Relaxed structures from a DFT study of Mn on Ga's site next to interstitial F in GaN (P63mc)

They can include metastable forms and reference structures, such as a clean host or a free molecule. Learned potentials proposed many of the starting structures, and made any amorphous part.

A periodic cell (FGa149MnN150, charge +1, net moment 2 μB), relaxed in HSE06:
301
Lattice="15.9242 0 0 -7.9621 13.7908 0 0 0 15.534" pbc="T T T"
Mn -0.001 1.782 0.022
Ga 6.374 1.842 -0.001
Ga 9.549 1.842 -0.001
Ga 3.225 1.887 0.008
Ga 12.698 1.887 0.008
Ga -1.613 4.592 0.013
Ga 1.612 4.592 0.013
Ga 4.792 4.612 0.002
Ga 7.962 4.598 -0.001
Ga 11.131 4.612 0.002
Ga -0.001 7.357 0.004
Ga 6.368 7.351 0
Ga 9.555 7.351 0
Ga -4.775 10.106 0
Ga -1.591 10.114 0.001
Ga 1.59 10.114 0.001
Ga 4.774 10.106 0
Ga -6.38 12.823 0.017
Ga 6.379 12.823 0.017
Ga -3.183 12.868 0.007
Ga -0.001 12.869 0
Ga 3.182 12.868 0.007
F -0.001 0.087 0.729
N 3.186 1.845 1.948
N 6.369 1.84 1.95
N 12.737 1.845 1.948
N 0 1.97 1.919
N -3.188 7.357 1.949
N 3.187 7.357 1.949
N 7.962 10.106 1.947
N 9.554 1.84 1.95
N -1.607 4.624 1.953
N 1.606 4.624 1.953
N 4.778 4.598 1.953
N 7.962 4.596 1.951
N 11.145 4.598 1.953
N 0 7.36 1.955
N 6.369 7.353 1.952
N 9.554 7.353 1.952
N -4.768 10.099 1.952
N -1.591 10.114 1.953
N 1.59 10.114 1.953
N 4.767 10.099 1.952
N -6.299 12.82 2.001
N 6.298 12.82 2.001
N -3.171 12.87 1.956
N 0 12.874 1.951
N 3.17 12.87 1.956
Ga 1.627 0.887 2.587
Ga 4.786 0.913 2.592
Ga 7.962 0.919 2.589
Ga 11.137 0.913 2.592
Ga 14.297 0.887 2.587
Ga 3.19 3.687 2.598
Ga 6.371 3.679 2.59
Ga 9.552 3.679 2.59
Ga 12.734 3.687 2.598
Ga 0 3.783 2.601
Ga 4.779 6.439 2.591
Ga 7.962 6.436 2.588
Ga 11.144 6.439 2.591
Ga -1.6 6.461 2.594
Ga 1.599 6.461 2.594
Ga -3.18 9.19 2.591
Ga -0.001 9.2 2.592
Ga 3.179 9.19 2.591
Ga 6.367 9.192 2.589
Ga 9.556 9.192 2.589
Ga -4.735 11.922 2.62
Ga 4.734 11.922 2.62
Ga 7.962 11.94 2.596
Ga -1.584 11.951 2.592
Ga 1.583 11.951 2.592
N 1.586 0.924 4.527
N 4.775 0.919 4.542
N 7.962 0.92 4.54
N 11.148 0.919 4.542
N 14.338 0.924 4.527
N -0.001 3.686 4.538
N 3.184 3.679 4.543
N 6.369 3.677 4.541
N 9.554 3.677 4.541
N 12.739 3.679 4.543
N -1.592 6.439 4.544
N 1.591 6.439 4.544
N 4.775 6.436 4.542
N 7.962 6.435 4.541
N 11.148 6.436 4.542
N -3.182 9.191 4.544
N 0 9.194 4.544
N 3.181 9.191 4.544
N 6.367 9.194 4.542
N 9.556 9.194 4.542
N 7.962 11.949 4.547
N -1.59 11.952 4.544
N 1.589 11.952 4.544
N -4.763 11.944 4.566
N 4.762 11.944 4.566
Ga -0.001 1.844 5.175
Ga 3.187 1.841 5.176
Ga 6.371 1.84 5.178
Ga 9.553 1.84 5.178
Ga 12.736 1.841 5.176
Ga -1.599 4.605 5.182
Ga 1.598 4.605 5.182
Ga 4.781 4.6 5.18
Ga 7.962 4.598 5.178
Ga 11.142 4.599 5.18
Ga -3.186 7.357 5.183
Ga -0.001 7.359 5.183
Ga 3.185 7.357 5.183
Ga 6.37 7.355 5.177
Ga 9.553 7.355 5.177
Ga -4.774 10.105 5.188
Ga -1.592 10.113 5.182
Ga 1.591 10.113 5.182
Ga 4.773 10.105 5.188
Ga 7.962 10.108 5.179
Ga -6.366 12.863 5.172
Ga -3.177 12.87 5.188
Ga -0.001 12.872 5.181
Ga 3.176 12.87 5.188
Ga 6.365 12.863 5.172
N -0.001 1.841 7.125
N 3.184 1.84 7.127
N 6.37 1.84 7.13
N 9.553 1.84 7.13
N 12.739 1.84 7.127
N -1.593 4.599 7.13
N 1.592 4.599 7.13
N 4.777 4.597 7.131
N 7.962 4.597 7.13
N 11.146 4.597 7.131
N -3.184 7.354 7.134
N -0.001 7.355 7.135
N 3.183 7.354 7.134
N 6.369 7.354 7.129
N 9.554 7.354 7.129
N -4.776 10.11 7.137
N -1.593 10.113 7.134
N 1.592 10.113 7.134
N 4.775 10.11 7.137
N 7.962 10.112 7.132
N -6.369 12.872 7.125
N -3.182 12.873 7.137
N 0 12.872 7.133
N 3.181 12.873 7.137
N 6.368 12.872 7.125
Ga 1.595 0.918 7.757
Ga 4.78 0.92 7.764
Ga 7.962 0.919 7.767
Ga 11.143 0.92 7.764
Ga 14.329 0.918 7.757
Ga -0.001 3.683 7.76
Ga 3.185 3.68 7.764
Ga 6.37 3.678 7.765
Ga 9.553 3.678 7.765
Ga 12.738 3.68 7.764
Ga -1.593 6.438 7.77
Ga 1.592 6.438 7.77
Ga 4.778 6.437 7.767
Ga 7.962 6.435 7.765
Ga 11.146 6.437 7.767
Ga -3.184 9.193 7.771
Ga 0 9.195 7.769
Ga 3.182 9.193 7.771
Ga 6.369 9.191 7.765
Ga 9.555 9.191 7.765
Ga -4.776 11.95 7.763
Ga -1.591 11.951 7.77
Ga 1.59 11.951 7.77
Ga 4.775 11.95 7.763
Ga 7.962 11.951 7.759
N 1.596 0.92 9.712
N 4.779 0.92 9.718
N 7.962 0.92 9.72
N 11.144 0.92 9.718
N 14.327 0.92 9.712
N -0.001 3.683 9.714
N 3.183 3.681 9.719
N 6.369 3.678 9.719
N 9.554 3.678 9.719
N 12.741 3.681 9.719
N -1.592 6.434 9.725
N 1.591 6.434 9.725
N 4.776 6.436 9.719
N 7.962 6.435 9.718
N 11.147 6.436 9.719
N -3.184 9.193 9.723
N 0 9.193 9.722
N 3.183 9.193 9.723
N 6.367 9.192 9.716
N 9.556 9.192 9.716
N -4.778 11.952 9.718
N -1.592 11.952 9.722
N 1.591 11.952 9.722
N 4.777 11.952 9.718
N 7.962 11.952 9.716
Ga 0 1.842 10.315
Ga 3.191 1.842 10.339
Ga 12.732 1.842 10.339
Ga 7.962 10.106 10.343
Ga -6.369 12.869 10.344
Ga 6.368 12.869 10.344
Ga 6.371 1.84 10.353
Ga 9.552 1.84 10.353
Ga -1.592 4.598 10.355
Ga 1.591 4.598 10.355
Ga 4.78 4.6 10.351
Ga 7.962 4.598 10.353
Ga 11.143 4.6 10.351
Ga -3.186 7.355 10.356
Ga 0 7.357 10.356
Ga 3.185 7.355 10.356
Ga 6.37 7.354 10.353
Ga 9.553 7.354 10.353
Ga -4.778 10.111 10.352
Ga -1.592 10.113 10.357
Ga 1.591 10.113 10.357
Ga 4.777 10.111 10.352
Ga -3.184 12.871 10.351
Ga -0.001 12.871 10.356
Ga 3.183 12.871 10.351
N 0 1.843 12.27
N 3.192 1.846 12.299
N 6.369 1.84 12.308
N 9.554 1.84 12.308
N 12.731 1.846 12.299
N -1.585 4.589 12.323
N 1.584 4.589 12.323
N 4.778 4.599 12.306
N 7.962 4.597 12.307
N 11.145 4.599 12.306
N -3.183 7.352 12.311
N 0 7.354 12.31
N 3.182 7.352 12.311
N 6.369 7.353 12.306
N 9.554 7.353 12.306
N -4.778 10.115 12.307
N -1.592 10.113 12.31
N 1.591 10.113 12.31
N 4.777 10.115 12.307
N 7.962 10.101 12.29
N -6.371 12.88 12.308
N -3.185 12.873 12.306
N -0.001 12.872 12.309
N 3.184 12.873 12.306
N 6.37 12.88 12.308
Ga 1.591 0.938 12.873
Ga 4.781 0.917 12.936
Ga 7.962 0.918 12.94
Ga 11.142 0.917 12.936
Ga 14.332 0.938 12.873
Ga 0 3.659 12.929
Ga 3.193 3.684 12.939
Ga 6.371 3.679 12.941
Ga 9.552 3.679 12.941
Ga 12.731 3.684 12.939
Ga -1.59 6.437 12.943
Ga 1.589 6.437 12.943
Ga 4.778 6.438 12.942
Ga 7.962 6.436 12.942
Ga 11.145 6.438 12.942
Ga -3.184 9.194 12.942
Ga -0.001 9.195 12.944
Ga 3.183 9.194 12.942
Ga 6.369 9.191 12.939
Ga 9.554 9.191 12.939
Ga 7.962 11.932 12.925
Ga -4.775 11.952 12.938
Ga -1.592 11.952 12.943
Ga 1.591 11.952 12.943
Ga 4.774 11.952 12.938
N 4.767 0.92 14.894
N 7.962 0.918 14.895
N 11.156 0.92 14.894
N 1.592 1.015 14.856
N 14.331 1.015 14.856
N 0 3.548 14.944
N 3.196 3.699 14.894
N 6.369 3.677 14.896
N 9.554 3.677 14.896
N 12.727 3.699 14.894
N -1.581 6.416 14.898
N 1.58 6.416 14.898
N 4.775 6.438 14.895
N 7.962 6.434 14.896
N 11.149 6.438 14.895
N -3.18 9.191 14.895
N -0.001 9.191 14.898
N 3.179 9.191 14.895
N 6.359 9.181 14.893
N 9.564 9.181 14.893
N 7.962 11.881 14.852
N -4.774 11.958 14.892
N -1.594 11.954 14.897
N 1.593 11.954 14.897
N 4.773 11.958 14.892
Ga -3.184 7.352 15.531
Ga 3.183 7.352 15.531
Ga 7.962 10.078 15.523

A periodic cell (FGa149MnN150, net moment 3 μB), relaxed in HSE06:
301
Lattice="15.9242 0 0 -7.9621 13.7908 0 0 0 15.534" pbc="T T T"
Mn -0.001 1.781 0.034
Ga 6.368 1.84 -0.001
Ga 9.555 1.84 -0.001
Ga -1.595 4.585 0.019
Ga 1.594 4.585 0.019
Ga 4.781 4.603 0.002
Ga 7.962 4.595 -0.001
Ga 11.142 4.603 0.002
Ga 6.367 7.35 0
Ga 9.556 7.35 0
Ga -3.182 7.35 0
Ga 0 7.354 0.006
Ga 3.181 7.35 0
Ga -4.777 10.109 0
Ga -1.592 10.114 0.001
Ga 1.591 10.114 0.001
Ga 4.776 10.109 0
Ga -6.38 12.849 0.001
Ga 6.379 12.849 0.002
Ga -3.188 12.869 0.003
Ga -0.001 12.87 -0.001
Ga 3.187 12.869 0.003
F -0.001 0.111 0.743
N 3.178 1.844 1.945
N 12.745 1.844 1.945
N 7.962 10.109 1.946
N 6.367 1.84 1.951
N 9.556 1.84 1.951
N -0.001 1.982 2.039
N -1.602 4.627 1.964
N 1.601 4.627 1.964
N 4.776 4.598 1.954
N 7.962 4.596 1.952
N 11.147 4.598 1.954
N -3.188 7.359 1.951
N -0.001 7.364 1.958
N 3.187 7.359 1.951
N 6.369 7.353 1.953
N 9.554 7.353 1.953
N -4.769 10.103 1.953
N -1.592 10.116 1.954
N 1.591 10.116 1.954
N 4.768 10.103 1.953
N -6.301 12.834 1.999
N 6.3 12.834 1.999
N -3.171 12.871 1.954
N -0.001 12.874 1.951
N 3.17 12.871 1.954
Ga 1.586 0.919 2.598
Ga 4.773 0.918 2.585
Ga 7.962 0.921 2.586
Ga 11.15 0.918 2.585
Ga 14.337 0.919 2.598
Ga 3.181 3.683 2.594
Ga 6.369 3.678 2.588
Ga 9.555 3.678 2.588
Ga 12.742 3.683 2.594
Ga -0.001 3.762 2.643
Ga 4.777 6.438 2.59
Ga 7.962 6.436 2.587
Ga 11.146 6.438 2.59
Ga -1.599 6.457 2.596
Ga 1.598 6.457 2.596
Ga -3.183 9.193 2.59
Ga -0.001 9.2 2.592
Ga 3.182 9.193 2.59
Ga 6.368 9.196 2.585
Ga 9.555 9.196 2.585
Ga -4.745 11.933 2.614
Ga 4.744 11.933 2.614
Ga -1.586 11.954 2.59
Ga 1.585 11.954 2.59
Ga 7.962 11.955 2.585
N 4.776 0.921 4.539
N 7.962 0.921 4.539
N 11.147 0.921 4.539
N 3.183 3.682 4.545
N 6.369 3.679 4.54
N 9.554 3.679 4.54
N 12.74 3.682 4.545
N -1.595 6.447 4.548
N 1.594 6.447 4.548
N 4.776 6.438 4.543
N 7.962 6.436 4.541
N 11.147 6.438 4.543
N -3.183 9.195 4.544
N -0.001 9.198 4.546
N 3.182 9.195 4.544
N 6.367 9.194 4.54
N 9.556 9.194 4.54
N -1.59 11.954 4.543
N 1.589 11.954 4.543
N 7.962 11.951 4.543
N 1.592 0.924 4.55
N 14.331 0.924 4.55
N -0.001 3.712 4.586
N -4.763 11.945 4.564
N 4.762 11.945 4.564
Ga 3.186 1.842 5.179
Ga 6.369 1.84 5.174
Ga 9.554 1.84 5.174
Ga 12.738 1.842 5.179
Ga -0.001 1.853 5.172
Ga -1.601 4.613 5.195
Ga 1.6 4.613 5.195
Ga 4.778 4.599 5.177
Ga 7.962 4.598 5.176
Ga 11.145 4.599 5.177
Ga -3.187 7.36 5.183
Ga -0.001 7.361 5.185
Ga 3.186 7.36 5.183
Ga 6.37 7.356 5.176
Ga 9.553 7.356 5.176
Ga -4.775 10.109 5.184
Ga -1.593 10.116 5.181
Ga 1.592 10.116 5.181
Ga 4.774 10.109 5.184
Ga 7.962 10.113 5.173
Ga -6.366 12.869 5.171
Ga -3.179 12.874 5.183
Ga -0.001 12.874 5.179
Ga 3.178 12.874 5.183
Ga 6.365 12.869 5.171
N -0.001 1.844 7.129
N 3.188 1.843 7.131
N 6.371 1.841 7.127
N 9.552 1.841 7.127
N 12.735 1.843 7.131
N -1.598 4.605 7.142
N 1.597 4.605 7.142
N 4.779 4.599 7.13
N 7.962 4.597 7.129
N 11.144 4.599 7.13
N -3.186 7.357 7.136
N -0.001 7.357 7.138
N 3.185 7.357 7.136
N 6.369 7.354 7.129
N 9.554 7.354 7.129
N -4.776 10.109 7.135
N -1.593 10.114 7.134
N 1.592 10.114 7.134
N 4.775 10.109 7.135
N 7.962 10.11 7.127
N -6.368 12.87 7.126
N -3.181 12.873 7.134
N -0.001 12.873 7.132
N 3.18 12.873 7.134
N 6.367 12.87 7.126
Ga 1.593 0.919 7.753
Ga 4.78 0.92 7.763
Ga 7.962 0.921 7.765
Ga 11.143 0.92 7.763
Ga 14.33 0.919 7.753
Ga -0.001 3.684 7.759
Ga 3.187 3.681 7.767
Ga 6.37 3.678 7.765
Ga 9.553 3.678 7.765
Ga 12.736 3.681 7.767
Ga -1.594 6.44 7.776
Ga 1.593 6.441 7.776
Ga 4.778 6.437 7.767
Ga 7.962 6.436 7.765
Ga 11.145 6.437 7.767
Ga -3.184 9.194 7.771
Ga -0.001 9.196 7.77
Ga 3.183 9.194 7.771
Ga 6.369 9.192 7.764
Ga 9.554 9.192 7.764
Ga -4.776 11.951 7.76
Ga -1.591 11.953 7.769
Ga 1.59 11.953 7.769
Ga 4.775 11.951 7.76
Ga 7.962 11.95 7.754
N 1.597 0.918 9.706
N 4.782 0.918 9.714
N 7.962 0.919 9.719
N 11.141 0.918 9.714
N 14.326 0.918 9.706
N -0.001 3.683 9.711
N 3.184 3.683 9.718
N 6.369 3.677 9.719
N 9.554 3.677 9.719
N 12.739 3.683 9.718
N -1.592 6.436 9.729
N 1.591 6.436 9.729
N 4.776 6.436 9.721
N 7.962 6.434 9.718
N 11.147 6.436 9.721
N -3.183 9.192 9.723
N -0.001 9.193 9.724
N 3.182 9.192 9.723
N 6.367 9.19 9.715
N 9.557 9.19 9.715
N -4.774 11.948 9.712
N 4.773 11.948 9.712
N 7.962 11.946 9.706
N -1.591 11.951 9.721
N 1.59 11.951 9.721
Ga -0.001 1.841 10.319
Ga 3.192 1.842 10.335
Ga 12.732 1.842 10.335
Ga 7.962 10.106 10.343
Ga -6.369 12.865 10.335
Ga 6.368 12.865 10.335
Ga 6.371 1.839 10.354
Ga 9.553 1.839 10.354
Ga -1.591 4.595 10.358
Ga 1.59 4.595 10.358
Ga 4.778 4.598 10.355
Ga 7.962 4.597 10.354
Ga 11.145 4.598 10.355
Ga -3.186 7.354 10.36
Ga -0.001 7.356 10.361
Ga 3.185 7.354 10.36
Ga 6.369 7.353 10.354
Ga 9.554 7.353 10.354
Ga -4.778 10.111 10.352
Ga -1.592 10.113 10.358
Ga 1.591 10.113 10.358
Ga 4.777 10.111 10.352
Ga -3.185 12.87 10.351
Ga -0.001 12.871 10.356
Ga 3.184 12.87 10.351
N -0.001 1.837 12.264
N 3.198 1.846 12.283
N 6.37 1.838 12.308
N 9.553 1.838 12.308
N 12.725 1.846 12.283
N -1.585 4.588 12.318
N 1.584 4.588 12.318
N 4.777 4.597 12.308
N 7.962 4.595 12.308
N 11.146 4.597 12.308
N 6.368 7.35 12.307
N 9.555 7.35 12.307
N -3.182 7.35 12.313
N -0.001 7.353 12.314
N 3.181 7.35 12.313
N -4.777 10.11 12.306
N -1.592 10.112 12.311
N 1.591 10.112 12.311
N 4.776 10.11 12.306
N 7.962 10.096 12.289
N -6.37 12.864 12.285
N -3.185 12.871 12.304
N -0.001 12.871 12.309
N 3.184 12.871 12.304
N 6.369 12.864 12.286
Ga 1.597 0.924 12.869
Ga 4.776 0.918 12.935
Ga 7.962 0.918 12.943
Ga 11.147 0.918 12.935
Ga 14.326 0.924 12.869
Ga -0.001 3.651 12.946
Ga 3.186 3.678 12.94
Ga 6.369 3.677 12.943
Ga 9.554 3.677 12.943
Ga 12.737 3.678 12.94
Ga -1.59 6.43 12.948
Ga 1.589 6.43 12.948
Ga 4.777 6.434 12.945
Ga 7.962 6.434 12.944
Ga 11.146 6.434 12.945
Ga -3.185 9.192 12.945
Ga -0.001 9.193 12.947
Ga 3.184 9.192 12.945
Ga 6.369 9.189 12.94
Ga 9.554 9.189 12.94
Ga 7.962 11.934 12.921
Ga -4.779 11.951 12.937
Ga -1.594 11.951 12.944
Ga 1.593 11.951 12.944
Ga 4.778 11.951 12.937
N 1.615 0.965 14.798
N 14.308 0.965 14.799
N 7.962 11.886 14.849
N 4.768 0.92 14.893
N 7.962 0.919 14.897
N 11.155 0.92 14.893
N 0 3.589 14.929
N 3.188 3.693 14.895
N 6.368 3.677 14.897
N 9.555 3.677 14.897
N 12.735 3.693 14.895
N -1.583 6.419 14.902
N 1.582 6.419 14.902
N 4.774 6.435 14.898
N 7.962 6.432 14.897
N 11.149 6.435 14.898
N -3.181 9.189 14.897
N -0.001 9.191 14.9
N 3.18 9.189 14.897
N 6.361 9.18 14.893
N 9.563 9.18 14.893
N -4.773 11.951 14.889
N -1.593 11.953 14.897
N 1.592 11.953 14.897
N 4.772 11.951 14.889
Ga 3.194 1.866 15.528
Ga 12.729 1.866 15.528
Ga 7.962 10.089 15.521

A periodic cell (FGa149MnN150, charge -1, net moment 4 μB), relaxed in HSE06:
301
Lattice="15.9242 0 0 -7.9621 13.7908 0 0 0 15.534" pbc="T T T"
Ga 6.373 1.837 0
Ga 9.562 1.839 0
Ga 12.756 1.848 0.01
Mn 0.031 1.857 0.023
Ga 7.963 4.596 0
Ga 11.141 4.598 0.001
Ga -3.191 7.364 0.001
Ga 3.185 7.359 0
Ga 6.369 7.356 0
Ga 9.552 7.353 0
Ga -4.773 10.103 0.001
Ga 1.595 10.115 0.001
Ga 4.781 10.119 0
Ga 7.96 10.108 0.001
Ga 0.003 12.872 0.001
Ga 3.192 12.875 0.004
Ga 6.386 12.882 0.01
F 1.482 2.695 0.716
N -1.6 4.6 1.946
N 4.777 4.597 1.946
N -6.371 12.863 1.947
N 3.248 1.796 1.997
N 6.385 1.835 1.955
N 9.55 1.84 1.953
N 12.713 1.834 1.962
N 7.961 4.597 1.954
N 11.143 4.597 1.956
N 1.587 4.673 1.997
N -3.189 7.356 1.955
N -0.008 7.37 1.954
N 3.189 7.37 1.955
N 6.369 7.354 1.954
N 9.552 7.354 1.954
N -4.779 10.109 1.955
N -1.595 10.112 1.952
N 1.591 10.115 1.955
N 4.776 10.109 1.953
N 7.96 10.11 1.956
N -3.176 12.858 1.954
N 0.001 12.87 1.955
N 3.18 12.869 1.958
N 6.352 12.851 1.962
N -0.106 1.778 2.096
Ga 1.58 0.924 2.589
Ga 4.803 0.902 2.608
Ga 7.965 0.918 2.59
Ga 11.133 0.918 2.593
Ga 14.272 0.885 2.643
Ga -0.002 3.665 2.589
Ga 3.171 3.67 2.573
Ga 6.363 3.674 2.583
Ga 9.552 3.677 2.589
Ga 12.741 3.674 2.587
Ga -1.591 6.433 2.584
Ga 4.771 6.432 2.583
Ga 7.959 6.434 2.587
Ga 11.145 6.435 2.587
Ga 1.591 6.467 2.608
Ga -3.186 9.193 2.589
Ga -0.004 9.198 2.588
Ga 3.185 9.197 2.59
Ga 6.368 9.192 2.589
Ga 9.553 9.193 2.587
Ga -1.591 11.946 2.588
Ga 4.769 11.941 2.593
Ga -4.779 11.955 2.584
Ga 1.59 11.951 2.591
Ga 7.96 11.955 2.587
N 7.963 0.917 4.545
N 11.136 0.916 4.548
N 3.183 3.677 4.54
N 6.369 3.676 4.54
N 9.551 3.676 4.543
N 12.734 3.675 4.545
N -1.595 6.437 4.541
N 4.775 6.436 4.54
N 7.96 6.435 4.542
N 11.144 6.435 4.542
N -3.185 9.194 4.543
N -0.002 9.197 4.544
N 3.183 9.196 4.545
N 6.367 9.192 4.543
N 9.553 9.191 4.542
N -4.777 11.949 4.542
N -1.591 11.948 4.544
N 4.769 11.945 4.548
N 7.957 11.949 4.545
N 1.59 11.951 4.546
N 1.594 0.912 4.555
N 4.792 0.909 4.562
N 14.297 0.9 4.594
N -0.006 3.682 4.555
N 1.591 6.453 4.562
Ga -0.011 1.833 5.16
Ga 3.187 1.835 5.167
Ga 6.373 1.838 5.182
Ga 9.55 1.838 5.182
Ga 12.723 1.839 5.195
Ga -1.595 4.597 5.177
Ga 1.59 4.601 5.167
Ga 4.773 4.594 5.17
Ga 7.959 4.596 5.175
Ga 11.144 4.596 5.176
Ga -3.187 7.354 5.174
Ga -0.005 7.359 5.181
Ga 3.186 7.359 5.182
Ga 6.367 7.353 5.175
Ga 9.552 7.354 5.176
Ga -4.779 10.112 5.174
Ga -1.594 10.113 5.179
Ga 1.59 10.113 5.18
Ga 4.774 10.11 5.182
Ga 7.96 10.112 5.176
Ga -6.371 12.869 5.177
Ga -3.184 12.865 5.181
Ga -0.002 12.87 5.18
Ga 3.182 12.87 5.183
Ga 6.361 12.857 5.195
N -0.004 1.836 7.124
N 3.187 1.837 7.125
N 6.374 1.839 7.134
N 9.553 1.838 7.136
N 12.73 1.84 7.144
N -1.599 4.599 7.131
N 1.592 4.6 7.125
N 4.779 4.598 7.125
N 7.962 4.597 7.129
N 11.142 4.598 7.129
N -3.189 7.356 7.128
N -0.004 7.359 7.133
N 3.187 7.358 7.134
N 6.37 7.355 7.129
N 9.553 7.354 7.13
N -4.779 10.11 7.128
N -1.593 10.113 7.132
N 1.592 10.113 7.134
N 4.776 10.112 7.135
N 7.961 10.109 7.129
N -6.371 12.865 7.131
N -3.183 12.866 7.133
N 0 12.871 7.134
N 3.183 12.871 7.138
N 6.366 12.863 7.144
Ga 1.591 0.919 7.753
Ga 4.777 0.918 7.76
Ga 7.962 0.919 7.771
Ga 11.143 0.919 7.776
Ga 14.33 0.919 7.761
Ga -0.001 3.676 7.753
Ga 3.184 3.677 7.754
Ga 6.369 3.678 7.763
Ga 9.553 3.678 7.767
Ga 12.734 3.679 7.766
Ga -1.595 6.438 7.762
Ga 1.591 6.437 7.76
Ga 4.777 6.435 7.763
Ga 7.961 6.435 7.765
Ga 11.145 6.436 7.765
Ga -3.186 9.193 7.765
Ga -0.001 9.194 7.77
Ga 3.184 9.194 7.771
Ga 6.369 9.192 7.767
Ga 9.553 9.192 7.765
Ga -4.777 11.949 7.762
Ga 4.775 11.95 7.776
Ga 7.961 11.947 7.766
Ga -1.593 11.951 7.77
Ga 1.591 11.952 7.771
N 1.594 0.916 9.705
N 4.783 0.916 9.711
N 7.965 0.919 9.723
N 11.147 0.919 9.728
N 14.33 0.919 9.714
N -0.002 3.681 9.705
N 3.188 3.68 9.704
N 6.373 3.677 9.714
N 9.553 3.677 9.72
N 12.732 3.676 9.715
N -1.594 6.443 9.71
N 1.592 6.442 9.711
N 4.778 6.439 9.714
N 7.962 6.435 9.718
N 11.146 6.436 9.717
N -3.184 9.194 9.717
N 0.001 9.196 9.721
N 3.185 9.197 9.723
N 6.369 9.193 9.72
N 9.554 9.193 9.717
N -4.772 11.946 9.71
N 7.957 11.947 9.715
N -1.59 11.951 9.721
N 1.593 11.953 9.724
N 4.777 11.952 9.728
Ga 0.003 1.84 10.342
Ga 3.188 1.839 10.34
Ga -1.599 4.602 10.336
Ga 1.595 4.599 10.34
Ga 4.78 4.598 10.345
Ga -6.369 12.864 10.337
Ga 6.369 1.838 10.354
Ga 9.556 1.839 10.361
Ga 12.744 1.839 10.358
Ga 7.961 4.596 10.356
Ga 11.146 4.597 10.357
Ga -3.186 7.356 10.354
Ga 0 7.355 10.354
Ga 3.184 7.355 10.354
Ga 6.369 7.355 10.356
Ga 9.554 7.355 10.355
Ga -4.777 10.112 10.354
Ga -1.593 10.113 10.358
Ga 1.593 10.114 10.36
Ga 4.778 10.114 10.361
Ga 7.962 10.112 10.357
Ga -3.185 12.871 10.353
Ga 0.001 12.871 10.36
Ga 3.185 12.872 10.363
Ga 6.372 12.875 10.358
N 0.009 1.844 12.285
N 3.195 1.841 12.28
N 6.374 1.839 12.305
N 9.559 1.839 12.313
N 12.748 1.84 12.312
N -1.615 4.612 12.272
N 1.599 4.605 12.28
N 4.791 4.605 12.288
N 7.964 4.597 12.307
N 11.143 4.598 12.307
N -3.189 7.359 12.304
N -0.001 7.357 12.304
N 3.187 7.359 12.305
N 6.371 7.357 12.307
N 9.553 7.354 12.307
N -4.777 10.108 12.304
N -1.592 10.114 12.309
N 1.594 10.115 12.311
N 4.78 10.118 12.313
N 7.961 10.109 12.307
N -6.368 12.844 12.272
N -3.184 12.87 12.304
N 0.003 12.871 12.311
N 3.188 12.873 12.314
N 6.375 12.879 12.312
Ga 1.604 0.898 12.909
Ga 4.775 0.922 12.943
Ga 7.964 0.921 12.947
Ga -0.013 3.698 12.908
Ga 3.193 3.682 12.925
Ga 6.369 3.678 12.942
Ga 9.555 3.679 12.947
Ga 12.741 3.682 12.943
Ga -1.595 6.437 12.942
Ga 1.593 6.433 12.943
Ga 4.777 6.435 12.942
Ga 7.961 6.435 12.945
Ga 11.147 6.436 12.945
Ga -3.185 9.194 12.945
Ga 0.001 9.193 12.946
Ga 3.187 9.195 12.947
Ga 6.371 9.193 12.947
Ga 9.555 9.193 12.945
Ga -4.778 11.949 12.942
Ga -1.593 11.953 12.946
Ga 1.595 11.954 12.949
Ga 7.967 11.951 12.943
Ga 11.156 0.923 12.95
Ga 14.355 0.933 12.952
Ga 4.785 11.959 12.95
N 1.649 0.797 14.8
N 3.233 3.705 14.848
N -0.077 3.788 14.8
N 4.799 0.912 14.891
N 7.972 0.919 14.899
N 11.159 0.923 14.902
N 14.361 0.937 14.91
N 6.383 3.677 14.894
N 9.553 3.678 14.899
N 12.72 3.682 14.895
N 4.783 6.448 14.894
N 7.961 6.435 14.898
N 11.142 6.438 14.898
N -1.609 6.468 14.893
N 1.597 6.458 14.891
N -3.183 9.195 14.897
N 0.002 9.201 14.898
N 3.189 9.203 14.899
N 6.369 9.192 14.899
N 9.554 9.189 14.898
N -4.757 11.921 14.893
N 7.956 11.933 14.895
N -1.585 11.951 14.898
N 1.598 11.955 14.901
N 4.786 11.961 14.902
Ga 3.176 1.827 15.521
Ga -1.613 4.621 15.516
Ga 1.578 4.595 15.521
Ga 4.783 4.6 15.518
Ga 0 7.357 15.532
Ga -1.591 10.114 15.532
Ga -6.359 12.842 15.516
Ga -3.184 12.87 15.532
